Compound	Symmetry	Case	Functional	Remark	Result
BaRhCoSb2	I-4m2	-	DFT (r2SCAN)	-	density of states within about 0.2 eV of the Fermi level 0.543 states/eV per atom; spin polarisation near the Fermi level 1.68 %; largest spin moment on one atom 1.637 μB
LiYSe2	I4_1/amd	-	LAK	-	calculated band gap 2.24 eV
CaPdAuP2	I-4m2	-	DFT (r2SCAN)	-	density 7.591 g/cm³; mean distance to the nearest neighbour 2.519 Å; lattice constant a 4.218 Å; lattice constant c 9.967 Å; mean distance from the Au site to its 4 nearest neighbours 2.533 Å
BSCl	P21/m	-	rVV10	-	lowest optical phonon at the zone centre (negative if imaginary) 88.21 cm⁻¹
In2Al2Te5S	Cm	-	rVV10	doubtful: the cell and its end members may not have kept one structure	energy of mixing from InAlS3 and InAlTe3 in the C2/m structure 21.63 meV/atom
CsKRb2Na4Te4	I4mm	-	DFT (PBEsol)	-	calculated band gap 1.94 eV
RbCdClBr2	P2_1/m	-	DFT (PBEsol)	without LO-TO splitting	highest zone-center phonon frequency 252 cm⁻¹
ZrGe	Cmcm	+3% biaxial strain in the (001) plane	DFT (LDA)	-	density of states within about 0.2 eV of the Fermi level 0.337 states/eV per atom; mean Fermi velocity 4.330 10⁵ m/s; energy relative to the unstrained cell 23.20 meV/atom; mean in-plane stress, positive in tension 6.715 GPa